MgZn2O3 (Amm2), neutral Mg-on-Zn antisite (site 4 of 4), 24-atom cell, from the pure elements
functional: rVV10
energy of formation: -2.73 eV

tetragonal Ba2Ga3Al4Ge (P-4m2), neutral Ga vacancy (V_{Ga}) (4-fold site), 40-atom cell, μi = μi(pure element)
functional: DFT-r2SCAN
energy of formation: 1.14 eV

Ca2HfPt4Ga3 (P-4m2), neutral Hf-on-Pt antisite (site 2 of 3), 30-atom cell, from the pure elements
functional: DFT-r2SCAN
energy of formation: 1.81 eV

SnGe5 (P21), neutral H interstitial, 24-atom cell, Sn-rich
functional: DFT (LDA)
remark: doubtful: it includes the strain energy of another functional's geometry
energy of formation: 0.43 eV

orthorhombic Pd6Cu5Ge (Immm), neutral Cu vacancy (V_{Cu}) (next to 8 Pd), 24-atom cell, μi = μi(pure element)
functional: DFT-PBEsol
energy of formation: 0.91 eV

rhombohedral Hf2CoNiSi2 (R3m), neutral Ni-on-Si antisite (Ni_{Si}) (next to 3 Co and 1 Ni), 24-atom cell, μi = μi(pure element)
functional: DFT-r2SCAN
energy of formation: 2.32 eV

rhombohedral ordered InP0.375Sb0.625 (R3m), neutral In vacancy (V_{In}) (site 8 of 8), 48-atom cell, μi = μi(pure element)
functional: DFT-HSE06
remark: doubtful: it includes the strain energy of another functional's geometry
energy of formation: 3.32 eV

tetragonal Ta8Mo (I4/mmm), neutral N at an interstitial site (N_{i}), 27-atom cell, μi = μi(pure element)
functional: rev-vdW-DF2
remark: doubtful: it includes the strain energy of another functional's geometry
energy of formation: -2.92 eV

monoclinic TiAu9 (C2/m), neutral Au vacancy (V_{Au}) (site 1 of 5), 30-site supercell, μ_Au at the Au-rich limit
functional: DFT-PBEsol
energy of formation: 0.58 eV

trigonal Mg3Y3IrZn2 (P31m), neutral Zn-on-Y antisite (Zn_{Y}), 27-atom cell, μi = μi(pure element)
functional: DFT-r2SCAN
energy of formation: 1.45 eV

cubic Co2AlGe (Fm-3m), neutral Ge-on-Al antisite (Ge_{Al}), 32-atom cell, μi = μi(pure element)
functional: DFT-PBEsol
energy of formation: 1.17 eV

RhZn2Ga (P63/mmc), neutral Rh-on-Ga antisite, 32-atom cell, from the pure elements
functional: DFT-HSE06
remark: doubtful: it includes the strain energy of another functional's geometry
energy of formation: -0.41 eV

rhombohedral Au4GeP10 (R3m), neutral Au vacancy (V_{Au}) (4-fold site), 30-atom cell, μi = μi(pure element)
functional: DFT-r2SCAN
energy of formation: 1.09 eV

trigonal In2AlPAs2 (P3m1), neutral In-on-As antisite (In_{As}) (site 2 of 4), 48-atom cell, μi = μi(pure element)
functional: DFT-PBEsol
remark: doubtful
energy of formation: 2.55 eV

monoclinic LaScGe2O7 (C2), neutral O vacancy (V_{O}) (site 2 of 4), 33-atom cell, μi = μi(pure element)
functional: vdW-DF-cx
remark: doubtful: it includes the strain energy of another functional's geometry
energy of formation: 3.45 eV

HfTiPtS6 (P3m1), neutral Hf-on-Pt antisite, 36-atom cell, from the pure elements
functional: DFT-r2SCAN
remark: doubtful: it includes the strain energy of another functional's geometry
energy of formation: -3.17 eV